DFT results

At the HSE06 hybrid DFT level, B on Si's site next to a vacancy of O in HfSiO4 [I41/amd] (in its lowest form at each charge) (remark: the supercell may bias an open shell's anisotropy; not checked against measurements) shows a thermodynamic transition level ε(+2/+1) relative to the valence band maximum at a hydrostatic volumetric strain of -1.5% of 0.076 eV, a thermodynamic transition level ε(+2/+1) relative to the valence band maximum at a hydrostatic volumetric strain of +1.5% of 0.232 eV, a (+2/+1) charge transition level above the VBM at -2% biaxial strain in the (001) plane of 0.089 eV, a (+2/+1) charge transition level above the VBM at -1% strain under uniaxial stress along [100], most favorable defect orientation of 0.151 eV and a (+2/+1) charge transition level above the VBM at +1% strain under uniaxial stress along [100], most favorable defect orientation of 0.180 eV.
At the HSE06 hybrid DFT level, a germanium-vacancy complex (v_{C}–Ge_{C}) in cubic C [Fd-3m] (most stable geometry for each charge state) shows a thermodynamic transition level ε(-1/-2) relative to the valence band maximum at a hydrostatic volumetric strain of -1.5% of 2.811 eV, a thermodynamic transition level ε(-1/-2) relative to the valence band maximum at a hydrostatic volumetric strain of +1.5% of 2.779 eV, a (-1/-2) transition level above the valence band maximum under -2% biaxial (001) in-plane strain, for the lowest-energy orientation of 2.780 eV, a (-1/-2) transition level above the valence band maximum under +2% biaxial (001) in-plane strain, for the lowest-energy orientation of 2.572 eV, a (-1/-2) charge transition level above the VBM at -1% strain under uniaxial stress along [110], most favorable defect orientation of 2.739 eV and a (-1/-2) charge transition level above the VBM at +1% strain under uniaxial stress along [110], most favorable defect orientation of 2.744 eV.